| compound | symmetry | method | second-order elastic constant C13 [GPa] | second-order elastic constant C33 [GPa] | second-order elastic constant C44 [GPa] | polycrystalline Poisson's ratio ν (Hill average) |
|---|---|---|---|---|---|---|
| MoSeTe | P-6m2, #187 | PBE+D3(BJ) | 15.02 | 69.36 | 27.06 | 0.190 |